DFT results

According to LAK ΔSCF on r²SCAN geometries, an O atom (neighbours Ga at 1.80 Å (which has 4 O), Ga at 1.85 Å (4 O), In at 2.16 Å (6 O); 3.65 Å from the defect) at an O vacancy holding one H (charge +1; as H on metal; the missing O was bonded to 1 In, 1 Ga and 2 Zn; nearest metals Zn at 1.8 Å, In at 2.2 Å, Zn at 2.3 Å, Zn at 3.0 Å and Ga at 3.1 Å) in amorphous InGaZnO4 (cooled at 3 K/ps) (remark: not checked against measurements; a learned potential made the glass; without the cell's charged background, about 0.2 eV higher per unit of positive charge) has a core-level O 1s binding-energy shift (relative to its element's mean in the defect-free film) of 0.02 eV.